DFT results

crystal	symmetry	theory	CIE 1976 lightness	CIE 1976 a* coordinate	CIELAB b* (+ yellow, − blue)	C*_ab
ZrTaOs	Imma	r2SCAN	80	-2	2	3
Ni2S3 (nickel(III) sulfide)	R-3c	r2SCAN	79	-2	0.00	2
CuZn2	Cmcm	r2SCAN	77	2	-10	11
Ca2Pt3Ge2	C2/m	r2SCAN	73	4	3	5
BaCa3Zn4	P4/mmm	r2SCAN	83	-5	4	6
CaRh2Ga	P63/mmc	r2SCAN	83	-2	6	6
BaPd2GeSb	P4/nmm	r2SCAN	80	-4	40	40
LaIr6Si4	P-6m2	r2SCAN	76	-2	2	3
La2AuGa3	Pmm2	r2SCAN	72	0.00	1	1
TiTaNb2	P4/mmm	r2SCAN	75	5	0.00	5
Sr2NiSi2	C2/m	r2SCAN	69	2	4	5
Cu6AlSn	P-6m2	r2SCAN	73	8	-9	12
Sc2ZrGaO	P4/mmm	r2SCAN	79	3	0.00	3
CaLaMg2Ni	P4/mmm	r2SCAN	76	-1	0.00	1
YCo2Ga5	Immm	r2SCAN	74	4	-1	4
Ca5LaMg6	Immm	r2SCAN	82	-3	7	8
La2Ni3Ru	R-3m	r2SCAN	79	5	-2	5
Ba2Zn4In3Sn	P-4m2	r2SCAN	79	2	-1	3
ErFe4Al8	I4/mmm	r2SCAN	75	4	0.00	4
BaCu5ZnP2	P4/mmm	r2SCAN	69	6	3	7
Sr3Al8	Immm	r2SCAN	80	-2	-1	2
Nb5ZnSn3	P63/mcm	r2SCAN	76	0.00	4	4
V4CrRu	Cmmm	r2SCAN	83	-2	3	4
ScNiIrZn	Pmmm	r2SCAN	84	-2	11	11